Calculated properties

Calculations on one impact of a neutral 35 eV Ar atom on clean Si(100)-p(2×2) asymmetric-dimer surface after addition of 13.5 F/nm² (θ = 0°, aim point 0.1 Å from the topmost Si atom, impact parameters 1.30 Å to F at 0.8 Å above the top and 1.50 Å to F at 0.6 Å above the top, T = 0 K, at peak force on the projectile) with r2SCAN+rVV10 on r2SCAN geometries (remark: not checked against measurements; one trajectory, not a mean) yield a relative potential energy (reference: substrate at rest, projectile far from the surface) of 17.97 eV. With PBEsol on r2SCAN geometries, we obtain for one impact of a neutral 25 eV C atom on monolayer MoS2 (normal incidence, impact parameters 1.44 Å and 1.89 Å to two topmost S atoms, T = 0 K, at maximum force on the projectile) (remark: not checked against measurements; one trajectory, not a mean) a relative potential energy (reference: substrate at rest, projectile far from the surface) of 0.64 eV. With RPBE on r2SCAN geometries, we obtain for one impact of a neutral 5 eV O atom on rearranged amorphous Si3N4 with F and NH (perpendicular incidence, path 1.77 Å from H lying 0.7 Å above the top and 1.30 Å from N lying at the top itself, slab temperature 0 K, at the time of largest force on the projectile) (remark: not checked against measurements; one trajectory, not a mean; a learned potential made the glass) a relative potential energy (reference: substrate at rest, projectile far from the surface) of 1.78 eV. With r2SCAN+rVV10 on r2SCAN geometries, we obtain for one impact of a neutral 50 eV Ar atom on Mo(110), with half a layer of O in threefold hollows (2×1) (incident at 75° from the normal, on a line that passes 1.77 Å from O 1.1 Å above the top and 0.94 Å from O 1.1 Å above the top, slab at 0 K, at the moment of the greatest force on the projectile) (remark: not checked against measurements; one trajectory, not a mean) a relative potential energy (reference: substrate at rest, projectile far from the surface) of 4.80 eV. Calculations on one impact of a neutral 25 eV Ar atom on initially bare TiN(100), after 5.6 exchanges per nm² of N for O (0 K slab, normal-incidence trajectory whose line lies 1.02 Å from O at the top and 1.35 Å from Ti 0.2 Å under the top, taken at the projectile's force maximum) with DFT-r2SCAN (remark: not checked against measurements; one trajectory, not a mean) yield a relative potential energy (reference: substrate at rest, projectile far from the surface) of 12.14 eV. With PBEsol on r2SCAN geometries, we obtain for one impact of a neutral 25 eV H atom on clean (100) surface of MgO (incident along the normal, on a line that passes 1.09 Å from O at the top and 1.11 Å from Mg at the top, slab at 0 K, at the moment of the greatest force on the projectile) (remark: not checked against measurements; one trajectory, not a mean) a relative potential energy (reference: substrate at rest, projectile far from the surface) of 16.17 eV. Calculations on one impact of a neutral 25 eV Kr atom on free monolayer of h-BN (incident along the normal, aimed at a point 0.1 Å from the highest B atom, on a line that passes 0.10 Å from B at the top and 1.38 Å from N at the top, slab at 0 K, at the moment of the greatest force on the projectile) with PBEsol on r2SCAN geometries (remark: not checked against measurements; one trajectory, not a mean) yield a relative potential energy (reference: substrate at rest, projectile far from the surface) of 9.11 eV. Calculations on one impact of a neutral 5 eV Cl atom on non-crystalline SiO2 with F, in reconstructed form (normal incidence, impact line 0.56 Å from a F atom 1.4 Å below the top and 0.92 Å from a Si atom 2.3 Å below the top, slab at 0 K, at peak force on the projectile) with r2SCAN+rVV10 on r2SCAN geometries (remark: not checked against measurements; one trajectory, not a mean; a learned potential made the glass) yield a relative potential energy (reference: substrate at rest, projectile far from the surface) of 2.01 eV. With HSE06 on r2SCAN geometries, we obtain for one impact of a neutral 5 eV H atom on amorphous InGaZnO4 with no surface termination (normal incidence, impact line 0.86 Å from an O atom 2.0 Å below the top and 1.02 Å from a Zn atom 2.0 Å below the top, slab at 0 K, at peak force on the projectile) (remark: not checked against measurements; one trajectory, not a mean; a learned potential made the glass) a relative potential energy (reference: substrate at rest, projectile far from the surface) of 4.64 eV. Calculations on one impact of a neutral 50 eV Ar atom on Cu(111) surface, bare before 9.1 Cl per nm² were added (incident along the normal, aimed at a point 0.1 Å from the highest atom, which is Cl, on a line that passes 0.11 Å from Cl 1.6 Å above the top and 1.10 Å from Cu 0.4 Å below the top, slab at 0 K, at the moment of the greatest force on the projectile) with RPBE on r2SCAN geometries (remark: not checked against measurements; one trajectory, not a mean) yield a relative potential energy (reference: substrate at rest, projectile far from the surface) of 25.37 eV. Calculations on one impact of a neutral 50 eV Ar atom on α-Al2O3(0001), hydroxylated (bridging OH: 15.3 per nm²) (perpendicular incidence, path 1.44 Å from H lying 0.8 Å above the top and 0.95 Å from O lying at the top itself, slab temperature 0 K, at the time of largest force on the projectile) with DFT-r2SCAN (remark: not checked against measurements; one trajectory, not a mean) yield a relative potential energy (reference: substrate at rest, projectile far from the surface) of 12.49 eV. With r2SCAN+rVV10 on r2SCAN geometries, we obtain for one impact of a neutral 25 eV Ar atom on fluorinated (-111) surface of monoclinic HfO2, carrying 18.3 F per nm², after 2.3 exchanges per nm², each of an O for 2 F (incident at 0° to the surface normal, trajectory 1.32 Å from F (height 1.0 Å above the top) and 0.56 Å from Hf (depth 0.5 Å below the top), 0 K slab, snapshot at peak projectile force) (remark: not checked against measurements; one trajectory, not a mean) a relative potential energy (reference: substrate at rest, projectile far from the surface) of 11.10 eV. With r2SCAN+rVV10 on r2SCAN geometries, we obtain for one impact of a neutral 25 eV F atom on self-standing graphene sheet (normal incidence, impact parameters 1.10 Å and 1.11 Å to two topmost C atoms, T = 0 K, at maximum force on the projectile) (remark: not checked against measurements; one trajectory, not a mean) a relative potential energy (reference: substrate at rest, projectile far from the surface) of 12.62 eV. Calculations on one impact of a neutral 25 eV Ar atom on clean Ge(100) (p(2×2), buckled dimers) (normal incidence, aimed 0.1 Å from the topmost Ge atom, impact parameters 0.10 Å to top-layer Ge and 1.87 Å to Ge lying 1.6 Å below the top, slab temperature 0 K, at maximum force on the projectile) with RPBE on r2SCAN geometries (remark: not checked against measurements; one trajectory, not a mean) yield a relative potential energy (reference: substrate at rest, projectile far from the surface) of 16.30 eV. Calculations on one impact of a neutral 50 eV Ar atom on Cl:Si0.5Ge0.5(100)-2×1 with one terminal Cl on each of the two atoms of every dimer (incidence normal to the surface, impact site 0.1 Å from the uppermost Si atom, passing 0.64 Å from Cl sitting 1.9 Å above the top and 0.10 Å from Si sitting at the top, target at 0 K, taken at the strongest force on the projectile) with r2SCAN+rVV10 on r2SCAN geometries (remark: not checked against measurements; one trajectory, not a mean) yield a relative potential energy (reference: substrate at rest, projectile far from the surface) of 20.50 eV.